Simulation summary

Formula  Space group  Theory  Result
orthorhombic Sr2Ni2Ag  Immm, no. 71  r2SCAN  shear modulus 21.7 GPa; Young's modulus 57.6 GPa; Poisson ratio 0.33; density 6.02 g/cm³; hydrostatic bulk modulus 54.1 GPa; universal anisotropy index 1.1
orthorhombic Rb2PtAuO4  Amm2, no. 38  r2SCAN  electron effective mass 46.00 electron masses